First-principles data

[LAK on r2SCAN geometries] amorphous In-Zn oxide (In:Zn = 1:2), O atom (bonded to 1 In and 3 Zn; 3.10 Å from the defect) at an O vacancy (charge 0; the missing O was bonded to 3 Zn; nearest metals Zn at 1.5 Å, Zn at 1.7 Å, Zn at 1.7 Å, Zn at 2.9 Å and Zn at 3.2 Å) (remark: such values missed their lab check; a learned potential made the glass; the sign means little, as η is near 1): NQCC C_Q for ¹⁷O = -1.97 MHz
[LAK on r2SCAN geometries] amorphous mixed oxide of indium, gallium and zinc in the atomic proportions 2:1:3, O atom (bonded to 3 In and 1 Zn; 2.87 Å from the defect) at interstitial H (charge +1; as a hydroxyl; nearest metals In at 2.6 Å, Ga at 2.6 Å, In at 2.7 Å, In at 3.1 Å and In at 3.2 Å) (remark: such values missed their lab check; a learned potential made the glass; includes a lasting rearrangement of the glass): NQCC C_Q for ¹⁷O = 2.13 MHz
[r2SCAN] amorphous mixed oxide of indium, gallium and zinc in the atomic proportions 5:1:6, Ga atom (neighbours O at 1.85, 1.86 and 1.91 Å; H at 1.55 Å; nearest metal Zn at 2.96 Å; 1.55 Å from the defect) at an O vacancy holding two H (charge 0; as one H on metal and a hydroxyl; the missing O was bonded to 2 In and 1 Ga; nearest metals Ga at 1.9 Å, In at 2.3 Å, In at 2.5 Å, Zn at 3.2 Å and Zn at 3.8 Å) (remark: not checked against measurements; a learned potential made the glass; it may ionize in a larger cell; with the core hole its sign may differ): initial-state Ga 1s binding energy relative to the average for gallium in the defect-free film = 0.42 eV, initial-state gallium 1s core-electron binding energy minus that of the same atom without the defect = 0.20 eV
[r2SCAN] amorphous mixed oxide of indium, gallium and zinc in the atomic proportions 3:2:1, O atom (bonded to 2 In and 2 Ga; 2.59 Å from the defect) at an O vacancy holding one H (charge +1; as H on metal; the missing O was bonded to 2 In, 1 Ga and 1 Zn; nearest metals Ga at 1.8 Å, Zn at 2.1 Å, In at 2.2 Å, In at 2.5 Å and In at 3.4 Å) (remark: such values missed their lab check; a learned potential made the glass): NQCC C_Q for ¹⁷O = -1.97 MHz, quadrupole asymmetry parameter η = 0.71
[harmonic transition-state theory on rev-vdW-DF2] the reaction RhF6* → RhF5* + F* on Rh(111) precovered with 7.9 CO per nm², 1.01 nm² cell (remark: this method missed its lab check on clean surfaces' barriers; may be too fast, as any rise to the separated fragments isn't counted): log10 k_fwd (s⁻¹) at 200 °C = 5.4, log10 k_fwd (s⁻¹) at 300 °C = 6.8, log10 k_fwd (s⁻¹) at 400 °C = 7.7
[DD-PBE0 on HSE06 geometries] zinc blende GaP (space group F-43m), hydrogen–vacancy complex (Hᵢ–V_Ga), charge 0, spin 1, about C3v symmetry, nucleus: Ga with 4 P at 2.34 to 2.37 Å, 2.34 Å from the atom with the most spin, mean of 3 alike: Voronoi atomic spin population ρ = 0.005 electrons
[r2SCAN] HfC (space group Fm-3m), in tension along [110], other stresses relaxed (remark: not checked against measurements; approximate; only a few wavevectors were tested): ideal strength (true stress, limited by phonon instability) = 48.3 GPa, engineering strain at which the crystal first becomes unstable in tension = 15.1 %
[ωB97M-V//r2SCAN+rVV10] Cl₂ adsorbed on GaN(0001) with NH₂ on 3/4 of the top Ga atoms and NH₃ on the remaining 1/4, associative (non-dissociative) adsorption at 0.95 nm⁻² (remark: not checked against measurements; the slab has an unscreened polarization field): binding energy to the surface (negative if bound) = -0.10 eV
[ωB97M-V/SMD//B3LYP-D4] aqueous cleavage of the Ge-Si bond of Ge(OH)2-Si on an edge of a ten-atom cage cut from silicon and capped with H, as on a (100) face, with Si elsewhere (a cluster model of SiGe) by OH⁻, 3 additional explicit H₂O, etchant at 1 mol L⁻¹, associative reaction path (remark: this method missed its lab check; no saddle was found, so a constrained structure stands in for it): Gibbs energy at 25 °C of the second transition state, where the germanium–silicon bond breaks, referenced to infinitely separated reactants = 46.9 kJ mol⁻¹
[optB88-vdW//rev-vdW-DF2] N2H4(ads) → NH2NH(ads) + H(ads) on Ir(111) at a CO precoverage of 7.8 nm⁻², slab cell with a surface area of 1.03 nm² (remark: the same calculation in rev-vdW-DF2 missed its lab check on clean surfaces' barriers; the layer rearranges into a higher form than its reference, and a lower one may exist; any barrier to entering the layer is left out): apparent activation barrier, referenced to the gas-phase reactant = -0.53 eV
[LAK on r2SCAN geometries] non-crystalline In₂O₃, In atom (neighbours O at 2.11, 2.13, 2.15, 2.19, 2.20 and 2.20 Å; nearest metal In at 3.18 Å; 2.55 Å from the defect) at interstitial H (charge +1; as a hydroxyl; nearest metals In at 2.5 Å, In at 2.6 Å, In at 2.6 Å, In at 3.0 Å and In at 3.4 Å) (remark: such values missed their lab check, which had only other elements; a learned potential made the glass): ¹¹⁵In nuclear quadrupole coupling constant (C_Q) = 122 MHz, quadrupole asymmetry parameter η = 0.88
[ωB97M-V//ωB97X-D3(BJ)] insertion Ti(CH₃)Cl₃(g) + SiCl₂(g) → Ti(SiCl₂CH₃)Cl₃(g): ratio of the Eckart tunneling-corrected to the uncorrected rate constant for the highest TS at 100 °C = 1, ratio of the Eckart tunneling-corrected to the uncorrected rate constant for the highest TS at 200 °C = 1, ratio of the Eckart tunneling-corrected to the uncorrected rate constant for the highest TS at 300 °C = 1, ratio of the Eckart tunneling-corrected to the uncorrected rate constant for the highest TS at 400 °C = 1